Simulation summary

Mg5PdIn2 (I4/mmm); PET-OMAD-S (machine-learned potential); transverse speed of sound in a polycrystal 2.264 km/s; elastic Debye temperature 278.0 K